First-principles data

1. hexagonal GaN, Ge_Ga, in the q = +1 charge state: r2SCAN (remark: such values missed their lab check, which had only other elements) initial-state Ga 2p core-level binding-energy shift relative to the perfect crystal, averaged over 12 atoms 3.2 Å from the defect center 0.49 eV
2. zinc-blende GaAs [F-43m], interstitial Ga, charge +1: r2SCAN (remark: such values missed their lab check, which had only other elements; one k-point can split like atoms by about 0.3 eV) Ga 2p binding energy shift relative to defect-free bulk in the initial-state approximation (single atom 0.0 Å from the defect centre) -0.29 eV, initial-state Ga 2p core-level binding-energy shift relative to the perfect crystal, averaged over 4 atoms 2.6 Å from the defect center 0.46 eV, initial-state Ga 2p core-level binding-energy shift relative to the perfect crystal, averaged over 5 atoms 4.7 Å from the defect center 0.21 eV